Calculated properties

tetragonal AgCd2GaTe4 (I-42m, No. 121) by MACE-MPA-0 (machine-learned potential) → second-order elastic constant C44 18.70 GPa, Hill-averaged Poisson ratio 0.334, longitudinal wave velocity of the polycrystalline aggregate 3.051 km s⁻¹, polycrystalline transverse sound velocity 1.525 km s⁻¹, elastic-constant Debye temperature T_D 156.7 K
KYO2 (P63/mmc), at 10 GPa by PET-OMat-S (machine-learned potential) → second-order elastic constant C44 46.52 GPa, Hill-averaged Poisson ratio 0.283, longitudinal wave velocity of the polycrystalline aggregate 6.784 km s⁻¹, polycrystalline transverse sound velocity 3.734 km s⁻¹, elastic-constant Debye temperature T_D 504.7 K
tetragonal Na2Hg2AsP (P-4m2, No. 115) by PET-OMAD-S (machine-learned potential) → second-order elastic constant C44 19.05 GPa, Hill-averaged Poisson ratio 0.295, longitudinal wave velocity of the polycrystalline aggregate 3.254 km s⁻¹, polycrystalline transverse sound velocity 1.756 km s⁻¹, elastic-constant Debye temperature T_D 207.3 K
hexagonal CsLuTe2 (P63/mmc, No. 194) by MACE-MPA-0 (machine-learned potential) → second-order elastic constant C44 13.15 GPa, Hill-averaged Poisson ratio 0.260, longitudinal wave velocity of the polycrystalline aggregate 2.587 km s⁻¹, polycrystalline transverse sound velocity 1.472 km s⁻¹, elastic-constant Debye temperature T_D 143.7 K